- dried amorphous SiO2, with strained, exposed Si and 1.4 free OH per nm², C atom (in C2H5; bonded to 2 H and C, and to Si of the surface) of reacted AlEt3 (split into C4H10Al (on O) and C2H5 (on Si)), coverage 0.69 per nm²: r²SCAN ΔSCF on r²SCAN+rVV10 geometries (remark: its lab check passed, but had no case like this; one small patch, and a learned potential made the glass; the surface is metastable, as it has a lower form; other products may be lower) C 1s BE (vs. E_vac of the adsorbate-free surface, one-point calibration to experiment) 290.27 eV